With ωB97M-V//ωB97X-D3(BJ), we obtain for the protonolysis reaction TaH₂Br₃(g) + H₂(g) → TaH₃Br₂(g) + HBr(g) (remark: this method missed its lab check on activation energies; the saddle lies below the separated products) a singlet TS enthalpy relative to isolated reactants (T = 298 K) of 128.7 kJ mol⁻¹.